Calculated properties

We ran SevenNet-0 (machine-learned potential) on CoPTe (No. 61) and found that its shear modulus (VRH average) is 31.91 GPa, its VRH Young's modulus is 86.02 GPa, its ω_max(Γ) of the simulation cell is 335.3 cm-1, its Voigt-Reuss-Hill Poisson ratio ν_VRH is 0.348, its longitudinal wave speed c_L in a polycrystal is 4.354 km s⁻¹ and its shear sound speed (polycrystalline) is 2.104 km s⁻¹.